Simulation summary

At the r2SCAN+D3(BJ) level, the (110) surface of Ti5Rh4Pt (space group P4/mmm) (8.2 Å film) (remark: doubtful: it includes the strain energy of another functional's geometry) shows a surface energy of 2.55 J/m^2.
At the HSE06 level, the (10-10) surface of Sn7In2 (space group P-31m) (thickness t = 4.9 Å) (remark: doubtful: it includes the strain energy of another functional's geometry) shows a surface energy of 0.35 J/m^2.
At the HISS level, the (11-20) surface of Ga4BAs3Sb2 (space group R3m) (thickness t = 6.0 Å) (remark: doubtful: it includes the strain energy of another functional's geometry) shows a surface energy of 0.75 J/m^2.
According to HSE12, the (110) surface of Zn4IrY5 (space group P4/mmm) (thickness t = 9.9 Å) (remark: doubtful: it includes the strain energy of another functional's geometry) has a surface energy of 1.19 J/m^2.
At the r2SCAN level, the (11-20) surface of Mg5SrP4 (space group P-3m1) (thickness t = 8.4 Å) shows a surface energy of 0.93 J/m^2.
According to optPBE-vdW, the (100) surface of ordered GaP0.75Sb0.25 (space group I-42m) (thickness t = 8.4 Å) (remark: doubtful: it includes the strain energy of another functional's geometry) has a surface energy of 1.01 J/m^2.
At the HISS level, the (001) surface of Bi2SSe2 (space group Pnma) (17.3 Å film) (remark: doubtful: it includes the strain energy of another functional's geometry) shows a surface energy of 0.28 J/m^2.
According to AM05, the (11-20) surface of RhTi2C (space group R-3m) (thickness t = 8.9 Å) (remark: doubtful: it includes the strain energy of another functional's geometry) has a surface energy of 2.66 J/m^2.
According to HSE06, the (10-10) surface of AlCu2 (space group P-3m1) (thickness t = 7.1 Å) (remark: doubtful: it includes the strain energy of another functional's geometry) has a surface energy of 1.52 J/m^2.
According to PBEsol, the (10-10) surface of Ga3Rh2Ru (space group P-3m1) (thickness t = 11.0 Å) has a surface energy of 2.15 J/m^2.
According to PET-MAD-S 1.6 (machine-learned potential), the (11-20) surface of HfPd2P2 (space group P-3m1) (5.8 Å film) has a surface energy of 1.30 J/m^2.
According to PBEsol, the (100) surface of FePt2Ni (space group I-4m2) (9.3 Å film) has a surface energy of 2.40 J/m^2.